Calculated properties

When SnGe2Sb2Se6 (R3m) is calculated with r2SCAN+rVV10, the ρ_calc is 5.713 g/cm3, the average distance from each atom to its closest neighbor is 2.736 angstrom, the cell length a is 3.961 angstrom, the c is 62.97 angstrom and the d_avg (Se site to first-shell neighbours) is 2.938 angstrom.
When CdBa₄O₅ (I4/mmm, tetragonal) is calculated with SevenNet-0 (machine-learned potential), the isotropic shear modulus μ (Hill approximation) is 28.89 GPa, the VRH-averaged elastic modulus E is 73.63 GPa, the elastic tensor component C11 is 96.08 GPa, the elastic tensor component C12 is 41.67 GPa, the elastic tensor component C13 is 32.12 GPa and the elastic tensor component C33 is 87.62 GPa.
We ran DFT-PBEsol on RuAl2 (I4/mmm) and found that its cell length a is 3.126 angstrom, its c is 8.432 angstrom, its ρ_calc is 6.247 g/cm3 and its average distance from each atom to its closest neighbor is 2.587 angstrom. In experiments on RuAl2 (Fddd), the density is 6.206 g/cm³ (X-ray).
We ran DFT (r2SCAN) on FeB-type TiSi (Pnma) (+2% uniaxial strain along [001]) and found that its near-Fermi-level density of states (DOS, window half-width ≈ 0.2 eV) is 0.295 states/eV per atom, its ΔE vs. the undeformed cell is 5.247 meV per atom and its σ_uniaxial (tensile > 0) is 5.512 GPa.
We ran WC on a 2D form of ordered AlSe₀.₅S₀.₅ (+1% in-plane biaxial strain) and found that its calculated VBM–CBM gap is 1.95 eV.
When NbVO₄ (I4̄m2, tetragonal) (+0.5% equibiaxial strain in (001)) is calculated with MACE-MPA-0 (machine-learned potential), the ΔE vs. the undeformed cell is 0.546 meV per atom and the half-trace of the in-plane stress tensor (compression negative) is 1.356 GPa.
We ran DFT (r2SCAN) on MoIrO₅ (Amm2, orthorhombic) (+1.2% equibiaxial strain in (001)) and found that its cell length a is 3.807 angstrom, its length of lattice vector b is 3.971 angstrom, its c is 12.32 angstrom, its ρ_calc is 6.562 g/cm3, its average distance from each atom to its closest neighbor is 1.900 angstrom and its minimum distance from O to its nearest neighbors is 1.770 angstrom.
When V₂CO (R3̄m, rhombohedral) (1.5 GPa) is calculated with DFT (LDA), the density of states at the Fermi energy is 0.495 states/eV per atom and the ⟨vF⟩ is 4.466 10⁵ m/s.
When ordered Mg₀.₅Zn₀.₅O (P6̄m2, hexagonal) (under uniaxial strain of +1.6% in the [0001] direction) is calculated with revPBE+D3(BJ), the ΔE vs. the undeformed cell is 1.805 meV per atom and the σ_uniaxial (tensile > 0) is 3.253 GPa.
When Al4PAs2Sb (R3m) is calculated with DFT (LDA), the cell volume per atom is 23.1 Å³/atom.
When a 2D form of ordered Cd₀.₅Zn₀.₅F₂ (+1.2% uniaxial strain along the shortest lattice vector) is calculated with PBE+SOC, the calculated lowest direct bandgap is 3.983 eV.
We ran vdW-DF2 on a 2D form of WSeTe (+6% uniaxial strain along the shortest lattice vector) (remark: doubtful) and found that its near-Fermi-level density of states (DOS, window half-width ≈ 0.2 eV) is 0.176 states/eV per atom.